First-principles data

When trigonal CdZn₇S₅Se₃ [P3m1] (at the lattice parameters of MgZn₇S₅Se₃) is calculated with HSE, the calculated band gap is 1.94 eV. We ran SevenNet-0 (machine-learned potential) on orthorhombic HfSc₃Ir₂ [Fmm2] and found that its formation energy is -0.80 eV/atom. We ran HSE on kyawthuite (SbBiO₄) [C2/c] and found that its calculated band gap is 3.78 eV. We ran TM on Li2SiF6 [P-31m] (remark: doubtful) and found that its hole mass (harmonic mean over directions) is 6.132 m_e. When La2Ir2Ni [Immm] (+3% biaxial strain in the (001) plane) is calculated with r²SCAN, the calculated band gap is 0.00 eV. We ran r2SCAN+rVV10 on tetragonal TiZrNi [I4mm] and found that its formation energy is -0.24 eV/atom. As measured, unstrained Ga2Se3 (α, sphalerite, F-43m) has a smallest direct gap of 2.1 eV. We ran PBE0 on orthorhombic Ga₂Se₃ [Pnma] (at the lattice parameters of Sb₂Se₃) and found that its calculated smallest direct gap is 2.162 eV. When monoclinic BiPTe₂S [P2/m] is calculated with HSE06+D3(BJ) (remark: doubtful: the gap is so narrow that the bands may be inverted), the mean electron effective mass is 0.09 m_e.